one adsorbed Al atom on an Fe(100) substrate; transition-state theory on r2SCAN+rVV10 with RPBE's prefactor (remark: this method missed its lab check on barriers; the prefactor is assumed, and may be tenfold off); site-exchange rate per path with a top-layer atom, 25 °C 0.00011 s⁻¹; site-exchange rate per path with a top-layer atom, 100 °C 0.25 s⁻¹; site-exchange rate per path with a top-layer atom, 250 °C 1700 s⁻¹; site-exchange rate per path with a top-layer atom, 400 °C 220000 s⁻¹
single W adatom on the Ta_0.75Mn_0.25 top layer of Ta(110); transition-state theory on RPBE with PBEsol's prefactor (remark: not checked against measurements; the clean slab's structure differs between functionals; the added element's arrangement is assumed; the prefactor is assumed, and may be tenfold off); site-exchange rate per path with a top-layer atom, 25 °C 450000 s⁻¹; site-exchange rate per path with a top-layer atom, 100 °C 1.1e+07 s⁻¹; site-exchange rate per path with a top-layer atom, 250 °C 3.9e+08 s⁻¹; site-exchange rate per path with a top-layer atom, 400 °C 2.9e+09 s⁻¹
single Co adatom on the Cu_0.75Pd_0.25 top layer of Cu(100); transition-state theory on RPBE with r2SCAN+rVV10's prefactor (remark: not checked against measurements; the added element's arrangement is assumed; the prefactor is assumed, and may be tenfold off); site-exchange rate per path with a top-layer atom, 25 °C 2.7 s⁻¹; site-exchange rate per path with a top-layer atom, 100 °C 750 s⁻¹; site-exchange rate per path with a top-layer atom, 250 °C 460000 s⁻¹; site-exchange rate per path with a top-layer atom, 400 °C 1.6e+07 s⁻¹
one W adatom on strained Ti(0001) (ε_xx = ε_yy = +3%); transition-state theory on r2SCAN+rVV10 (remark: not checked against measurements; functionals disagree on its spin; the prefactor is assumed, and may be tenfold off); site-exchange rate per path with a top-layer atom, 25 °C 26000 s⁻¹; site-exchange rate per path with a top-layer atom, 100 °C 1.6e+06 s⁻¹; site-exchange rate per path with a top-layer atom, 250 °C 1.8e+08 s⁻¹; site-exchange rate per path with a top-layer atom, 400 °C 2.7e+09 s⁻¹
a single Bi adatom on Ag(100); transition-state theory on PBEsol with r2SCAN+rVV10's prefactor (remark: the same calculation in r2SCAN+rVV10 missed its lab check on barriers; the prefactor is assumed, and may be tenfold off); site-exchange rate per path with a top-layer atom, 25 °C 0.11 s⁻¹; site-exchange rate per path with a top-layer atom, 100 °C 47 s⁻¹; site-exchange rate per path with a top-layer atom, 250 °C 49000 s⁻¹; site-exchange rate per path with a top-layer atom, 400 °C 2.3e+06 s⁻¹
one adsorbed Pb atom on an Pt(100) substrate; transition-state theory on PBEsol with r2SCAN+rVV10's prefactor (remark: the same calculation in r2SCAN+rVV10 missed its lab check on barriers; the prefactor is assumed, and may be tenfold off); site-exchange rate per path with a top-layer atom, 25 °C 3.1e-06 s⁻¹; site-exchange rate per path with a top-layer atom, 100 °C 0.011 s⁻¹; site-exchange rate per path with a top-layer atom, 250 °C 130 s⁻¹; site-exchange rate per path with a top-layer atom, 400 °C 22000 s⁻¹
a single Pt adatom on Au(111) under 3% of biaxial tension; transition-state theory on r2SCAN+rVV10 (remark: not checked against measurements; the prefactor is assumed, and may be tenfold off); site-exchange rate per path with a top-layer atom, 25 °C 2100 s⁻¹; site-exchange rate per path with a top-layer atom, 100 °C 140000 s⁻¹; site-exchange rate per path with a top-layer atom, 250 °C 1.7e+07 s⁻¹; site-exchange rate per path with a top-layer atom, 400 °C 2.4e+08 s⁻¹